Calculations on BaLaAu2Zn2 (space group P-3m1) with PET-OMAD-S (machine-learned potential) yield a K_0 of 53 GPa.

Calculations on HfZrNbN3 (space group P-6m2) with PET-MAD-S 1.6 (machine-learned potential) yield a K_0 of 238 GPa.